Computed values

amorphous SiO2 with 4.1×10¹⁴ OH/cm², tetrakis(dimethylamido)zirconium adsorbed on a full inhibitor layer of (dimethylamino)trimethylsilane (bound by SiMe3(NMe2) + H* → SiC3H9* + C2H7N; 2.8 per nm²), less one molecule per cell,, at a gas pressure of 10 Pa, in a 1.45 nm² simulation cell by transition-state theory on r2SCAN+rVV10 (remark: not checked against measurements; one patch of a glass that a learned potential made; the slab has a lower form; with estimated vibrations) => log10(θ) at adsorption-desorption equilibrium for the intact molecule, 250 °C, reactions ignored -8.5
a-Si3N4 with an areal density of 4.3 per nm² for NH2 and 4.3 per nm² for NH, tetrakis(dimethylamido)hafnium adsorbed on a full inhibitor layer of benzotriazole (bound by benzotriazole + NH2* → C6H4N3* + NH3; 3.4 per nm²), less one molecule per cell,, at a gas pressure of 10 Pa, in a 1.16 nm² simulation cell by transition-state theory on ωB97M-V//r2SCAN+rVV10 (remark: not checked against measurements; one patch of a glass that a learned potential made; the slab has a lower form; with estimated vibrations) => log10(θ) at adsorption-desorption equilibrium for the intact molecule, 250 °C, reactions ignored -4.1
pristine TiN(100), (1-ethyl-1,4-cyclohexadiene)(ethylbenzene)ruthenium adsorbed on a full inhibitor layer of 3-hexyne (bound by hexyne → C6H9* + ½ H2; 2.8 per nm²), less one molecule per cell,, at a gas pressure of 10 Pa, in a 1.78 nm² simulation cell by transition-state theory on optB88-vdW//r2SCAN+rVV10 (remark: not checked against measurements; with estimated vibrations) => log10(θ) at adsorption-desorption equilibrium for the intact molecule, 250 °C, reactions ignored -4.3
amorphous HfO2 with 6.7 OH per nm², MoO2Cl2 adsorbed, 1.19 nm² cell, gas at 10 Pa by transition-state theory on r2SCAN+rVV10 (remark: not checked against measurements; one patch of a glass that a learned potential made) => log10(θ) at adsorption-desorption equilibrium for the intact molecule, 250 °C, reactions ignored 0.0
clean (0001) surface of ruthenium, HfCl4 adsorbed on a full inhibitor layer of CF3COOH (bound by CF3COOH → C2O2F3* + ½ H2; 6.3 per nm²), at a gas pressure of 10 Pa, in a 1.57 nm² simulation cell by transition-state theory on r2SCAN+rVV10 (remark: not checked against measurements; with estimated vibrations) => log10(θ) at adsorption-desorption equilibrium for the intact molecule, 250 °C, reactions ignored -10.1
clean (110) surface of tungsten, tetrakis(dimethylamido)hafnium adsorbed on a full inhibitor layer of pyridine (bound by pyridine → C5H4N* + ½ H2; 4.7 per nm²), at a gas pressure of 10 Pa, in a 1.48 nm² simulation cell by transition-state theory on optB88-vdW//r2SCAN+rVV10 (remark: not checked against measurements; with estimated vibrations) => log10(θ) at adsorption-desorption equilibrium for the intact molecule, 250 °C, reactions ignored -8.0
amorphous Al2O3 with 7.2×10¹⁴ OH/cm², Mo(CO)6 adsorbed on a full inhibitor layer of butylphosphonic acid (bound by BuPO3H2 + OH* → PC4H10O3* + H2O; 5.4 per nm²), less one molecule per cell,, at a gas pressure of 10 Pa, in a 1.11 nm² simulation cell by transition-state theory on HSE06-D3(BJ)//r2SCAN+rVV10 (remark: not checked against measurements; one patch of a glass that a learned potential made; the reference layer relaxed to a lower form; the slab has a lower form; with estimated vibrations) => log10(θ) at adsorption-desorption equilibrium for the intact molecule, 250 °C, reactions ignored -7.4
bare Mo(110), MoCl5 adsorbed on a full inhibitor layer of acetic acid (bound by AcOH → C2H3O* + O* + ½ H2; 3.9 per nm²), 1.54 nm² cell, gas at 10 Pa by transition-state theory on rev-vdW-DF2//r2SCAN+rVV10 (remark: not checked against measurements; with estimated vibrations) => log10(θ) at adsorption-desorption equilibrium for the intact molecule, 400 °C, reactions ignored -1.7
bare Cu(111), H2 adsorbed on a full inhibitor layer of ethanethiol (bound by EtSH → C2H5S* + ½ H2; 6.1 per nm²), 1.48 nm² cell, gas at 10 Pa by transition-state theory on optB88-vdW//r2SCAN+rVV10 (remark: r2SCAN+rVV10 missed its lab check on layers' densities and losses) => log10(θ) at adsorption-desorption equilibrium for the intact molecule, 250 °C, reactions ignored -6.1